DFT results

[DFT-r2SCAN] Nb3Co4Be7B (Fm-3m): computed band gap = 0.00 eV